Simulation summary

Within DFT-r2SCAN, a Si dangling bond (backed by one Ge, one O and one Si) with Sb in place of the Si near the interface of HfO2/SiO2 on Si0.75Ge0.25(001) strained to Si (depth 0.6 Å in Si₀.₇₅Ge₀.₂₅ from interface 1, upper Si₀.₇₅Ge₀.₂₅(001)/SiO₂ interface) (remark: one site in one model; one charge is only metastable; the same calculation in HSE06 missed its lab check) is found to have a transition level above valence band of Si0.75Ge0.25 (0/-1) of 1.00 eV, a transition level above valence band of Si0.75Ge0.25 (0/-2) of 0.94 eV and a transition level above valence band of Si0.75Ge0.25 (-1/-2) of 0.89 eV. The reaction O-[C6H15Si]* + Hf(NMe2)4 → O-Hf(NMe2)3* + [C6H15Si]NMe2 (Hf(NMe2)4 = tetrakis(dimethylamido)hafnium) at a full inhibitor layer of butyl(dimethylamino)dimethylsilane (bound by SiMe2(nBu)(NMe2) + H* → SiC6H15* + C2H7N; 2.1 per nm²), less one molecule per cell, on amorphous SiO2 with 4.1 OH per nm² (1.45 nm² cell, gas at 10 Pa) was studied in transition-state theory on rev-vdW-DF2//r2SCAN+rVV10 (remark: not checked against measurements; an unconfirmed saddle; one patch of a glass that a learned potential made; the slab has a lower form; with estimated vibrations), where its log10 of the rate constant of the reaction from the adsorbed state in s⁻¹ (250 °C) equals -10.7.